Computed values

WC [P-6m2], free-standing [2-1-10] NW (diameter 0.43 nm), longitudinal transport at 300 K, one 4-atom W2C2 unit per period by PBEsol + non-self-consistent spin-orbit coupling on rescaled r²SCAN geometries (remark: not checked against measurements; partly reconstructed from the ideal cut) -> conductance in the ballistic limit (Fermi energy shifted by -0.2 eV) 2.01 G₀, conductance in the ballistic limit (Fermi energy shifted by -0.1 eV) 2.51 G₀, conductance in the ballistic limit (Fermi energy shifted by +0.1 eV) 3.00 G₀, conductance in the ballistic limit (Fermi energy shifted by +0.2 eV) 2.98 G₀